{"compound": "Cu₂BaGeS₄", "space_group": "P3₁21", "method": "the study of doping limits (r2SCAN, against HSE06's band edges)", "n-type doping limit below the conduction-band bottom [eV]": 1.04, "p-type doping limit above the valence-band top [eV]": 0.17}
{"compound": "AgGaTeSe", "space_group": "I212121", "system": "neutral Ag vacancy, Ag-rich", "method": "r2SCAN+rVV10", "defect formation energy [eV]": 0.47}